Computed values

## gaseous ZnH(CF3), name: hydrido(trifluoromethyl)zinc
binary-encounter-Bethe (BEB) theory on G0W0 levels//ωB97X-D3(BJ) results
remark: this method missed its lab check
peak value of the total electron ionisation cross-section Q_ion: 8.45 Å²

## amorphous Ga-Zn oxide (Ga:Zn = 5:1), O atom (neighbours Ga at 1.81 Å (which has 4 O), Ga at 1.93 Å (5 O), Zn at 1.97 Å (4 O); 2.85 Å from the defect) at an O vacancy (charge +2; the missing O was bonded to 2 Ga and 1 Zn; nearest metals Ga at 1.6 Å, Ga at 2.4 Å, Zn at 2.8 Å, Ga at 3.4 Å and Ga at 3.6 Å)
r²SCAN with a full core hole results
remark: such values missed their lab check; a learned potential made the glass
oxygen K-edge absorption threshold shift ΔE relative to the same atom in the absence of the defect: 0.30 eV
O K-edge XAS spectral centroid relative to that of the same atom in the absence of the defect: -0.08 eV

## m-phase HfO2(001) on an amorphous SiO2 layer, O vacancy (charge 0; 2.5 Å into the monoclinic HfO2 from the interface; nearest its centre are Hf at 2.0 Å, Hf at 2.2 Å and Hf at 2.2 Å) in a stack
PBEsol on HSE06 geometries results
remark: atoms' shifts narrowly missed their lab check; one small model of the interface
initial-state Hf 4f binding energy shift due to the defect, for a single atom 2.0 Å from the defect centre: -0.10 eV
initial-state contribution to the defect-induced Hf 4f binding-energy shift ΔEB, averaged over 2 atoms at a distance of 2.2 Å from the defect center: -0.24 eV
initial-state Hf 4f binding energy shift due to the defect, for a single atom 2.3 Å from the defect centre: -0.11 eV
initial-state O 1s binding energy shift due to the defect, for a single atom 2.4 Å from the defect centre: 0.14 eV
initial-state O 1s binding energy shift due to the defect, for a single atom 2.5 Å from the defect centre: 0.07 eV
initial-state contribution to the defect-induced O 1s binding-energy shift ΔEB of an individual atom 2.6 Å from the defect center (algebraically lower of 2 distinct shifts at that distance): 0.07 eV

## Co(tmeda)Cl2 adsorbed on Co/Si-terminated CoSi(100) precovered with 5.1 CH3 per nm², 1.56 nm² cell, tmeda: tetramethylethylenediamine
rev-vdW-DF2 results
longest cobalt-chlorine bond length in the adsorbate: 2.28 Å

## Mo [Im-3m], Mn-N pair (Mn on Mo's site and interstitial N), 108-site supercell, 1.85 Å apart, sharing 4 host neighbours, N beside 5 Mo
r2SCAN results
minimum N-Mo distance: 1.98 Å

## GeSe (amorphous), reaction Ge-Ge + HCl → Ge-Cl + H-Ge of one molecule with one Ge-Ge bond, lowest found in a search over such bonds
r²SCAN+rVV10 results
remark: barely checked against measurements; a learned potential made the glass; probably about 0.2 eV too low, to judge by coupled cluster on molecules; the molecule may have easier ways to react; the attacked bond doesn't fully break
relative TS energy ΔETS (w.r.t. the gas-phase reactant and guest-free glass): 0.70 eV

## tetragonal MoSi2(110) ∥ Ti(0001) coincidence interface with P on an Mo site, substituting on the most open Mo site, one solute atom per 0.71 nm², matched at 4:9 surface cells, rotated by 0.1°, Ti strained by 2.8% and 2.5%
r2SCAN results
remark: not checked against measurements; an idealized interface, with no sites tried inside the Ti
segregation energy relative to a substitutional site in bulk MoSi2 (negative = favorable segregation): -5.23 eV

## ordered In0.25Al0.75As [P-43m, #215], In-site Rh (RhIn), an ordered alloy
G₀W₀@r²SCAN + r²SCAN relaxation energies results
remark: less sure for a partly filled d or f shell; a charge may not be stable; not converged with the cell's size; not checked against measurements
trap level Et − Ev (1+/2+): 0.23 eV

## monoclinic hafnium oxide, Ag interstitial (Ag_i), charge 0, spin 1/2, about C1 symmetry, nucleus: Hf with 7 O at 2.09 to 2.32 Å and 1 Ag at 2.57 Å, 2.57 Å from the atom with the most spin
PBEsol on HSE06 geometries results
remark: this charge is never the stable one
spin-up minus spin-down electron count in the atom's Voronoi cell: 0.120 electrons

## pristine TiN(100), surface Ti atom (bonded to 5 N, and to Cl of the adsorbate; 0.1 Å below the adsorbate-free surface's top heavy atom; one of 2 alike) beside intact adsorbed SiCl2, coverage 0.86 per nm²
r²SCAN on r²SCAN+rVV10 geometries results
Bader effective charge of titanium in the ground state: 1.81 e
Bader charge on Ti in the core-hole state, including the charge of the hole: 1.44 e

## the gas-phase abstraction MoCl4 + SiCl3 → MoCl3 + SiCl4
ωB97M-V//ωB97X-D3(BJ) results
remark: this method missed its lab check on activation energies
activation enthalpy ΔH‡ at 298 K (quartet pathway, relative to isolated reactants): -26.9 kJ mol⁻¹

## hydroxylated rutile SnO2(110), with 4.7 terminal OH and 4.7 bridging OH per nm², ordered monolayer of the aminosilane C16H37NSi (O-H* + R-SiMe2(NMe2) → O-SiMe2R* + HNMe2, R = dodecyl), 3.11 molecules per nm², 2 per cell
BEEF-vdW on rev-vdW-DF2 geometries results
remark: not checked against measurements; sensitive to the slab's thickness
reaction energy per molecule relative to the uncoated surface and gas-phase molecules (negative = favorable): -0.77 eV

## saturated AlN(10-10) with one Al–NH2 bond per topmost Al and one N–H bond per topmost N, band of the rock of CH3 bonded to N (mixed with the rock of CH3 bonded to C; the higher in wavenumber of 2 such; 3 modes per cell) at the reacting site after the step N-H* + Hf(NEtMe)4 → N-Hf(NEtMe)3* + HNEtMe, 0.9 nm² cell
PBEsol results
remark: not checked against measurements; the product may have lower forms
surface-normal component of the infrared intensity per cell: 12 km/mol

## tetragonal (P42/nmc) HfO2 co-doped with 3.12 at.% Al and 3.12 at.% P (cation basis), stress-free, one quasi-random Hf30AlPO64 cell
r²SCAN+rVV10 results
remark: the tetragonal cell is distorted, and is tetragonal only on average
mass density: 10.159 g/cc
effective phonon frequency of the polar modes: 219 cm-1

## amorphous 4:1:1 indium-gallium-zinc oxide, In atom (bonded to 6 O; 3.50 Å from the defect) at an O vacancy with one H 3.2 Å away (charge -1; as H on metal; the missing O was bonded to 2 In, 1 Ga and 1 Zn; the metals nearest to the vacant site are Ga at 1.5 Å, In at 1.9 Å, In at 2.1 Å, Ga at 3.7 Å and In at 3.8 Å)
r2SCAN results
remark: such values missed their lab check, which had only other elements; a learned potential made the glass; it may ionize in a larger cell; metals trap two of the electrons, and in HSE06 such forms are almost never as stable as charge +1; includes a lasting rearrangement of the glass
C_Q(¹¹⁵In): -164 MHz
ηQ: 0.76

## monoclinic zirconia [P2_1/c, #14], Zr-site Os (OsZr), charge +2, spin 1, about C1 symmetry, nucleus: O with 1 Os at 1.98 Å and 2 Zr at 2.13 Å, 1.98 Å from the atom with the most spin
HSE06 results
PAW-sphere p spin population of the atom: 0.031 electrons